Computed values

ordered Zn0.5Cd0.5Te in P-4m2, No. 115; MS2 (remark: doubtful: it includes the strain energy of another functional's geometry); energy of mixing from CdTe and ZnTe in the F-43m structure 14.39 meV/atom